Compound & Case & Functional & Remark & Result \\
\hline
interfacial diffusion of O along the Ti-terminated Rh(111)–TiN(111) coincidence boundary & 16:13 lattice match, 13.9° rotation, strains of -0.4% and -0.4% in TiN & RPBE & the same calculation in r2SCAN missed its lab check; an idealized interface & ΔE for moving the solute from its most stable bulk Rh site to the segregation site (negative = downhill) -2.61 eV \\
S impurity in the coherent twin boundary (Σ3 [1$\bar{1}$0](111) symmetric tilt) of FCC Rh & solute coverage of 1.33 nm⁻² & RPBE & the same calculation in r2SCAN missed its lab check & E$_{seg}$ at the most stable site (reference: most stable site in bulk Rh, negative = bound) -0.08 eV \\
C diffusion along the coincidence interface of Rh(111) with Al-terminated α-Al2O3(0001) & 3:1 lattice match, 30° rotation, strains of -2.2% and -2.2% in Al$_2$O$_3$ & RPBE & the same calculation in r2SCAN missed its lab check; an idealized interface; the cell's two interfaces act on each other across the thin layer & ΔE for moving the solute from its most stable bulk Rh site to the segregation site (negative = downhill) 0.13 eV \\